* orthorhombic FeAl5(001) surface in Pmma, t_film = 20.8 Å: LDA density of states within about 0.2 eV of the Fermi level 0.430 states/eV per atom
* tetragonal Ti2TaMn in P4/mmm: rev-vdW-DF2 density of states within about 0.2 eV of the Fermi level 0.986 states/eV per atom, mean Fermi velocity 3.208 10⁵ m/s
* orthorhombic UMoC2(100) surface in Pnma, t_film = 11.2 Å: r2SCAN density of states within about 0.2 eV of the Fermi level 1.113 states/eV per atom
* monoclinic VP4(001) surface in C2/m, t_film = 14.6 Å: r²SCAN-L density of states within about 0.2 eV of the Fermi level 0.351 states/eV per atom
* ordered Ta2W0.5Mo0.5, (110) film, ca. 9 Å thick: HSE06 density of states within about 0.2 eV of the Fermi level 0.647 states/eV per atom
* hexagonal TaCrAlC(10-10) surface in P63mc, t_film = 7.7 Å: r2SCAN density of states within about 0.2 eV of the Fermi level 0.439 states/eV per atom, spin polarisation near the Fermi level 5.05 %
* La3Y2, (10-11) film, about 9 Å thick ({733} on the underlying cubic axes), with Lu for the outermost Y: HISS density of states within about 0.2 eV of the Fermi level 1.170 states/eV per atom
* trigonal CuZnAs(0001) surface in P-3m1, t_film = 7.2 Å: PBEsol density of states within about 0.2 eV of the Fermi level 0.432 states/eV per atom